Simulation summary

According to DFT-r2SCAN, triclinic potassium gadolinium double molybdate (P-1, #2) has a magnetic moment of 0.0 μB per atom.
At the DFT-r2SCAN level, orthorhombic Y7Co2Te2 (yttrium cobalt telluride) (Imm2, #44) shows a magnetic moment of 0.0 μB per atom.
According to r2SCAN+rVV10, monoclinic SrEuBr4 (strontium europium bromide) (P2/m, #10) has a magnetic moment of 1.2 μB per atom.
At the DFT-r2SCAN level, tetragonal ZrNi5Al4 intermetallic (P4/mmm, #123) shows a magnetic moment of 0.0 μB per atom.
At the r2SCAN+U+rVV10 level, monoclinic CsSrVI6 (cesium strontium vanadium iodide) (C2, #5) shows a magnetic moment of 0.2 μB per atom.
At the DFT-r2SCAN level, hexagonal MnCu3Au3 intermetallic (P63/m, #176) shows a magnetic moment of 0.0 μB per atom.
At the r2SCAN+rVV10 level, Ag(BF4)2 (C2/m) shows a magnetic moment of 0.0 μB per atom.
According to r2SCAN+U, Ca3EuMn2O8 (P4mm) has a magnetic moment of 0.0 μB per atom.